Calculated properties

HSE06 on r2SCAN geometries run on a-InGaZnO4 obtained at a quenching rate of 3 K ps⁻¹, O atom (bonded to 1 Ga and 2 Zn; to 1 Ga and 3 Zn without the defect; 1.70 Å from the defect) at interstitial H (charge +1; as a hydroxyl; nearest metals Zn at 2.5 Å, In at 2.6 Å, Ga at 2.9 Å, Zn at 2.9 Å and Zn at 3.1 Å) (remark: such values missed their lab check; a learned potential made the glass; includes a lasting rearrangement of the glass) finished: nuclear quadrupole coupling constant C_Q of ¹⁷O = 3.18 MHz
DFT (r2SCAN) run on Ga-Zn-O in the amorphous phase (Ga:Zn at. ratio 1:2), O atom (bonded to 3 Ga; 3.67 Å from the defect) at interstitial H (charge -1; as a hydroxyl; nearest metals Ga at 2.3 Å, Ga at 2.5 Å, Ga at 2.6 Å, Zn at 3.1 Å and Zn at 3.1 Å) (remark: such values missed their lab check; a learned potential made the glass; metals trap two of the electrons, and in HSE06 such forms are almost never as stable as charge +1) finished: nuclear quadrupole coupling constant C_Q of ¹⁷O = 6.01 MHz, η (EFG) = 0.44
DFT (r2SCAN) run on amorphous In-Ga-Zn-O (In:Ga:Zn = 1:3:2), O atom (neighbours Ga at 1.82 Å (which has 4 O), Zn at 1.96 Å (5 O), Ga at 2.01 Å (5 O), Zn at 2.28 Å (4 O); 3.37 Å from the defect) at interstitial H (charge -1; as H on metal; nearest metals In at 1.8 Å, Zn at 2.2 Å, Zn at 2.9 Å, Zn at 2.9 Å and Ga at 3.1 Å) (remark: such values missed their lab check; a learned potential made the glass; usually not the lowest form at this charge; includes a lasting rearrangement of the glass) finished: nuclear quadrupole coupling constant C_Q of ¹⁷O = 3.89 MHz, η (EFG) = 0.62
LAK on r2SCAN geometries run on amorphous In-Ga-Zn-O (In:Ga:Zn = 1:2:1), O atom (bonded to 1 Ga and 2 Zn; 2.96 Å from the defect) at interstitial H (charge -1; as a hydroxyl; nearest metals Ga at 2.5 Å, Ga at 2.6 Å, Ga at 2.6 Å, In at 2.7 Å and Ga at 3.4 Å) (remark: such values missed their lab check; a learned potential made the glass; metals trap two of the electrons, and in HSE06 such forms are almost never as stable as charge +1; includes a lasting rearrangement of the glass) finished: nuclear quadrupole coupling constant C_Q of ¹⁷O = 4.67 MHz